DFT results

compound; space group; case; method; remark; result; lab value
BaSrLa2CoTe2O12; R3; -; r2SCAN+rVV10; -; volume per atom 13 Å^3/atom; -
TaPtZn2; P4mm; -; vdW-DF3-opt1; doubtful: it includes the strain energy of another functional's geometry; formation energy -0.3 eV atom⁻¹; -
CoIn8; P31m; neutral Va(In) center (next to 2 Co and 8 In), 27-atom host supercell; AM05; -; N(E) within ~0.4 eV of EF 0.578 states/eV per atom; -
Ag4Cu3(100); I4mm; 7.1 Å slab; DFT-LDA; -; workfunction 4.5 eV; -
Sc3Cu(010); Pnma; 13.0 Å slab; r2SCAN meta-GGA; -; workfunction 3.2 eV; -
MgPt2Ga; P63/mmc; (11-20) surface, 10.6 Å film; mBEEF; -; workfunction 4.8 eV; -
infinite-layer CaCuO2; -; -; r2SCAN meta-GGA; -; "a-axis lattice constant 3.843 Å; c 3.172 Å; mass density 4.808 g/cm³; average nearest-neighbor distance 2.064 Å; mean bond length at the Cu site for 4-fold coordination 1.921 Å"; a = 3.85, c = 3.16 Å (tetragonal)
CaZnGa3; I-4m2; -; HSE06 hybrid DFT; doubtful: it includes the strain energy of another functional's geometry; formation energy -0.4 eV atom⁻¹; -
Hf4NbZn5; P4/mmm; -; HSE06 hybrid DFT; -; calculated energy band gap 0.0 eV; -
Sr3Au9Ag2; C2/m; neutral B(i) center, 28-atom supercell, elemental reference states; rVV10; doubtful: it includes the strain energy of another functional's geometry; E_form 2.4 eV; -
HfZr2PtAu2Al3; Amm2; Cu(Au) center, 1 of 8 replaced; HSE06 hybrid DFT; -; substitution energy 0.9 eV; -
Ru3RhPt2(11-20); P3m1; 4.1 Å slab; r2SCAN meta-GGA; -; calculated energy band gap 0.0 eV; -